Calculated properties

r²SCAN run on Ni2FeGa (Fm-3m) finished: density = 8.68 g/cm3, cohesion energy = 4.44 eV per atom, total density of states (TDOS) at EF = 0.923 per eV per atom
GGA-PBE run on Eu2HfZrO6 (I4/m, tetragonal) finished: density = 7.99 g/cm3, formation energy with respect to competing phases = 23 meV/atom, cohesion energy = 6.78 eV per atom